When PbCd2UO6 (space group R-3) is calculated with HSE06, the calculated band gap is 3.1 eV.
We ran r²SCAN on La3Sc2 (space group R-3m) and found that its formation energy is 0.1 eV/atom.